Calculated properties

compound	space group	case	theory	remark	result
zincblende AsIn	-	Bi incorporated on the In sublattice	DD-RSH-CAM	further charges may be stable	no-phonon line energy for electron trapping by the defect in charge state +2 0.30 eV; relaxation energy for electron capture in charge state +2 0.16 eV; average phonon energy ⟨ħω⟩ for electron trapping at a defect of charge +2 22 meV; lower-bound Huang-Rhys factor for capture of an electron by the defect with charge +2 7.0; classical electron capture barrier ΔE_b (initial charge +2) 0.03 eV
Ba2HfO6Ti	#99	Ti-on-Hf antisite	r2SCAN with HSE06 band edges	-	no-phonon line energy for electron trapping by the defect in charge state +1 3.55 eV; relaxation energy for electron capture in charge state +1 0.91 eV; average phonon energy ⟨ħω⟩ for electron trapping at a defect of charge +1 57 meV; lower-bound Huang-Rhys factor for capture of an electron by the defect with charge +1 15.8; classical electron capture barrier ΔE_b (initial charge +1) 1.93 eV; luminescence band maximum for radiative capture of an electron by the defect with charge +1 2.64 eV
AgSe2Y	#19	Se interstitial	r2SCAN with HSE06 band edges	further charges may be stable	ZPL energy for hole capture by the -2 charge state 1.08 eV
Al2GeSe	#122	Ge monovacancy	r2SCAN with HSE06 band edges	further charges may be stable	ZPL energy for hole capture by the -1 charge state 1.08 eV
ZrO2	Pca21	Ru on Zr's site	r2SCAN with HSE06 band edges	-	ZPL energy for hole capture by the -1 charge state 2.90 eV; E_rel (h⁺ capture at q = -1) 0.81 eV; ⟨ħω⟩ (h⁺ capture, initial q = -1) 64 meV; lower bound on the HR factor for hole capture at charge -1 12.5; classical barrier for nonradiative hole capture in charge state -1 1.36 eV; luminescence peak if a centre of charge -1 captures a hole radiatively 2.10 eV
zinc-blende InP	F-43m	interstitial Ti	DD-RSH-CAM	-	no-phonon line energy for electron trapping by the defect in charge state +3 1.03 eV; relaxation energy for electron capture in charge state +3 0.21 eV; average phonon energy ⟨ħω⟩ for electron trapping at a defect of charge +3 35 meV; luminescence band maximum for radiative capture of an electron by the defect with charge +3 0.82 eV; emission bandwidth at 300 K for electron capture by a center of charge +3 0.26 eV
trigonal LiNbO3	-	Nb-on-Li antisite	r2SCAN with HSE06 band edges	further charges may be stable	ZPL energy for hole capture by the +3 charge state 3.94 eV; E_rel (h⁺ capture at q = +3) 0.78 eV; ⟨ħω⟩ (h⁺ capture, initial q = +3) 77 meV; lower bound on the HR factor for hole capture at charge +3 10.1; classical barrier for nonradiative hole capture in charge state +3 3.17 eV; luminescence peak if a centre of charge +3 captures a hole radiatively 3.16 eV
Y2OS2	P21/c	interstitial S	r2SCAN with HSE06 band edges	further charges may be stable	ZPL energy for hole capture by the -2 charge state 2.16 eV; E_rel (h⁺ capture at q = -2) 0.90 eV; ⟨ħω⟩ (h⁺ capture, initial q = -2) 32 meV; luminescence peak if a centre of charge -2 captures a hole radiatively 1.26 eV
Aurivillius-phase SrBi2Ta2O9	Cmc21	W on Ta's site	r2SCAN with HSE06 band edges	further charges may be stable	ZPL energy for hole capture by the 0 charge state 3.06 eV; E_rel (h⁺ capture at q = 0) 0.74 eV; ⟨ħω⟩ (h⁺ capture, initial q = 0) 87 meV; lower bound on the HR factor for hole capture at charge 0 8.6; classical barrier for nonradiative hole capture in charge state 0 1.81 eV; luminescence peak if a centre of charge 0 captures a hole radiatively 2.32 eV
anatase O2Ti	-	interstitial Pd atom	r2SCAN with HSE06 band edges	-	ZPL energy for hole capture by the +3 charge state 1.88 eV
BaTi2O5	Pnma	Fe on Ti's site, site 4c at 0.27 0.25 0.9	r2SCAN with HSE06 band edges	-	ZPL energy for hole capture by the -1 charge state 2.32 eV; E_rel (h⁺ capture at q = -1) 1.10 eV; ⟨ħω⟩ (h⁺ capture, initial q = -1) 57 meV; lower bound on the HR factor for hole capture at charge -1 19.3; classical barrier for nonradiative hole capture in charge state -1 0.34 eV; luminescence peak if a centre of charge -1 captures a hole radiatively 1.22 eV
wadeite (K2O9Si3Zr)	-	vanadium incorporated on the Zr sublattice	r2SCAN with HSE06 band edges	-	ZPL energy for hole capture by the -1 charge state 3.93 eV; E_rel (h⁺ capture at q = -1) 1.12 eV; ⟨ħω⟩ (h⁺ capture, initial q = -1) 92 meV; lower bound on the HR factor for hole capture at charge -1 12.2; classical barrier for nonradiative hole capture in charge state -1 1.77 eV; luminescence peak if a centre of charge -1 captures a hole radiatively 2.82 eV
1T-HfSe2	P-3m1	Nb on Hf's site	HSE06	-	no-phonon line energy for electron trapping by the defect in charge state +1 0.77 eV; relaxation energy for electron capture in charge state +1 0.31 eV; average phonon energy ⟨ħω⟩ for electron trapping at a defect of charge +1 21 meV; lower-bound Huang-Rhys factor for capture of an electron by the defect with charge +1 14.5; classical electron capture barrier ΔE_b (initial charge +1) 0.17 eV; luminescence band maximum for radiative capture of an electron by the defect with charge +1 0.46 eV
c-BP	-	B monovacancy	HSE06	further charges may be stable	no-phonon line energy for electron trapping by the defect in charge state 0 1.13 eV; relaxation energy for electron capture in charge state 0 0.14 eV; average phonon energy ⟨ħω⟩ for electron trapping at a defect of charge 0 73 meV; luminescence band maximum for radiative capture of an electron by the defect with charge 0 0.99 eV; emission bandwidth at 300 K for electron capture by a center of charge 0 0.25 eV
Ba2Hf3O8	C2/m	Hf on Ba's site	r2SCAN with HSE06 band edges	-	ZPL energy for hole capture by the 0 charge state 4.80 eV; E_rel (h⁺ capture at q = 0) 0.91 eV; ⟨ħω⟩ (h⁺ capture, initial q = 0) 46 meV; classical barrier for nonradiative hole capture in charge state 0 4.17 eV; luminescence peak if a centre of charge 0 captures a hole radiatively 3.89 eV; full width at half maximum of the emission band at 300 K for hole capture at charge 0 0.57 eV
F6SnZr	#13	Nb incorporated on the Zr sublattice	r2SCAN+rVV10 with HSE06 band edges	-	ZPL energy for hole capture by the 0 charge state 2.74 eV; E_rel (h⁺ capture at q = 0) 1.30 eV; ⟨ħω⟩ (h⁺ capture, initial q = 0) 56 meV; lower bound on the HR factor for hole capture at charge 0 23.1; classical barrier for nonradiative hole capture in charge state 0 0.40 eV; luminescence peak if a centre of charge 0 captures a hole radiatively 1.44 eV
CuNaS3Ti	#62	F incorporated on the S sublattice, Wyckoff site 4c, atomic coordinates 0.09, 0.25, 0.57	r2SCAN with HSE06 band edges	further charges may be stable	ZPL energy for hole capture by the 0 charge state 0.70 eV
OZn	#186	vanadium incorporated on the Zn sublattice, 2b site (1/3, 2/3, 0.83)	r2SCAN with HSE06 band edges	further charges may be stable	no-phonon line energy for electron trapping by the defect in charge state +3 1.30 eV; classical electron capture barrier ΔE_b (initial charge +3) 0.04 eV
beta-N4Si3	-	Y incorporated on the Si sublattice	r2SCAN with HSE06 band edges	-	no-phonon line energy for electron trapping by the defect in charge state 0 4.79 eV; relaxation energy for electron capture in charge state 0 1.78 eV; luminescence band maximum for radiative capture of an electron by the defect with charge 0 3.01 eV; emission bandwidth at 300 K for electron capture by a center of charge 0 0.87 eV
tetragonal PbTiO3	P4mm	interstitial Ti	DD-RSH-CAM	-	no-phonon line energy for electron trapping by the defect in charge state +4 2.23 eV; relaxation energy for electron capture in charge state +4 1.34 eV; average phonon energy ⟨ħω⟩ for electron trapping at a defect of charge +4 49 meV; classical electron capture barrier ΔE_b (initial charge +4) 0.15 eV; luminescence band maximum for radiative capture of an electron by the defect with charge +4 0.89 eV
AlO6Y3	#36	Al interstitial	r2SCAN with HSE06 band edges	further charges may be stable	ZPL energy for hole capture by the +1 charge state 4.03 eV; E_rel (h⁺ capture at q = +1) 1.30 eV; ⟨ħω⟩ (h⁺ capture, initial q = +1) 68 meV; lower bound on the HR factor for hole capture at charge +1 19.0; classical barrier for nonradiative hole capture in charge state +1 1.44 eV; luminescence peak if a centre of charge +1 captures a hole radiatively 2.73 eV
rocksalt BaO	-	Co incorporated on the Ba sublattice	r2SCAN with HSE06 band edges	further charges may be stable	ZPL energy for hole capture by the -1 charge state 1.98 eV
cubic AlAs	-	Ti incorporated on the Al sublattice	DD-RSH-CAM	-	no-phonon line energy for electron trapping by the defect in charge state +1 1.71 eV; relaxation energy for electron capture in charge state +1 0.20 eV; average phonon energy ⟨ħω⟩ for electron trapping at a defect of charge +1 39 meV; luminescence band maximum for radiative capture of an electron by the defect with charge +1 1.51 eV; emission bandwidth at 300 K for electron capture by a center of charge +1 0.26 eV
O4Rb2TbY	#164	vanadium incorporated on the Y sublattice	r2SCAN with HSE06 band edges	-	ZPL energy for hole capture by the 0 charge state 2.82 eV; E_rel (h⁺ capture at q = 0) 1.00 eV; ⟨ħω⟩ (h⁺ capture, initial q = 0) 55 meV; lower bound on the HR factor for hole capture at charge 0 18.1; classical barrier for nonradiative hole capture in charge state 0 0.83 eV; luminescence peak if a centre of charge 0 captures a hole radiatively 1.82 eV
Zr2WO4(PO4)2	Pbcn	C on O's site, site 8d at 0.07 0.35 0.87	r2SCAN with HSE06 band edges	-	ZPL energy for hole capture by the 0 charge state 2.81 eV
3R-MoS2	-	interstitial H atom	HSE06	-	ZPL energy for hole capture by the 0 charge state 0.92 eV
SrCa2O3	P-3m1	N on O's site, site 1b at 0 0 0.5	r2SCAN with HSE06 band edges	-	ZPL energy for hole capture by the -1 charge state 2.50 eV; E_rel (h⁺ capture at q = -1) 0.96 eV; ⟨ħω⟩ (h⁺ capture, initial q = -1) 51 meV; luminescence peak if a centre of charge -1 captures a hole radiatively 1.54 eV
O8Sr6Zr	#225	vanadium incorporated on the Zr sublattice	r2SCAN with HSE06 band edges	-	ZPL energy for hole capture by the 0 charge state 2.91 eV; E_rel (h⁺ capture at q = 0) 1.02 eV; ⟨ħω⟩ (h⁺ capture, initial q = 0) 57 meV; lower bound on the HR factor for hole capture at charge 0 17.8; classical barrier for nonradiative hole capture in charge state 0 0.87 eV; luminescence peak if a centre of charge 0 captures a hole radiatively 1.89 eV
chromatite (CaCrO4)	-	O monovacancy	r2SCAN with HSE06 band edges	further charges may be stable	no-phonon line energy for electron trapping by the defect in charge state +2 1.86 eV
β-AlF3	-	Ge incorporated on the Al sublattice, 8d site (0.25, 0.25, 0)	r2SCAN with HSE06 band edges	further charges may be stable	ZPL energy for hole capture by the -1 charge state 6.51 eV; E_rel (h⁺ capture at q = -1) 2.31 eV; ⟨ħω⟩ (h⁺ capture, initial q = -1) 61 meV; luminescence peak if a centre of charge -1 captures a hole radiatively 4.20 eV; full width at half maximum of the emission band at 300 K for hole capture at charge -1 0.97 eV
tetragonal scheelite BiO4V	#88	vanadium monovacancy	r2SCAN with HSE06 band edges	-	ZPL energy for hole capture by the -2 charge state 1.81 eV
BaZrO3	I4/mcm	Nb on Zr's site	r2SCAN with HSE06 band edges	further charges may be stable	ZPL energy for hole capture by the 0 charge state 3.84 eV; E_rel (h⁺ capture at q = 0) 0.92 eV; ⟨ħω⟩ (h⁺ capture, initial q = 0) 83 meV; lower bound on the HR factor for hole capture at charge 0 11.1; classical barrier for nonradiative hole capture in charge state 0 2.33 eV; luminescence peak if a centre of charge 0 captures a hole radiatively 2.92 eV